DFT results

SCAN run on rhombohedral InAl3O6 (R3) finished: calculated band-gap energy = 4.45 eV
PBE run on SrBaRu2O6 (Fm-3m), -4.5% biaxial strain in the (001) plane, other dimensions held finished: average distance from each atom to its closest neighbor = 2.089 Å, shortest Ru–neighbor distance in the first coordination shell = 1.913 Å, longest Ru–X distance (X = first-shell neighbor) = 2.003 Å
LDA run on CrPSe4, 2D sheet finished: largest atomic spin magnetic moment = 3.138 μB
PBE run on rhombohedral CsKBr2 (R-3m), at 2 GPa finished: calculated min. direct gap = 4.531 eV
PBE run on Sc2InGaSe6 (R3) finished: electron effective mass = 0.44 m₀
PBEsol run on TiSe2, 2D sheet, -1.2% biaxial strain in its plane finished: electronic density of states near the Fermi level (within about 0.2 eV) = 0.332 states/eV per atom, energy relative to the unstrained structure = 2.634 meV atom⁻¹, mean normal membrane stress (tension positive) = -1.041 N/m
MACE-MPA-0+D3(BJ) (machine-learned potential) run on triclinic AgInSTe (P1), P1 order with 58% unlike pairs finished: heat of formation = -0.31 eV atom⁻¹
PBE+D3(BJ) run on orthorhombic VW2NbS8 (Pmm2), +2% uniaxial strain along [100], other dimensions held finished: average distance from each atom to its closest neighbor = 2.395 Å, shortest V–neighbor distance in the first coordination shell = 2.364 Å, longest V–X distance (X = first-shell neighbor) = 2.378 Å